DFT results

SCAN gives Ag2CuAl in P3m1 (at 2.5 GPa) an electronic DOS in a window of about ±0.2 eV centered on the Fermi energy of 0.199 states/eV per atom and a mean Fermi speed of 10.31 10⁵ m/s. r2SCAN meta-GGA gives cubic CsRbO in #216 (-0.5% biaxial strain in the (001) plane) a volume per atom of 28.1 Å³ per atom. DFT (PBE) gives rhombohedral ScBiAl2O6 in #146 a volume per atom of 11.3 Å³ per atom. HSE06@PBE predicts that SiO2 in I4/mmm has a theoretical band gap of 7.19 eV. In experiments on SiO2 (α-quartz, P3121), the band gap is 8.9 eV.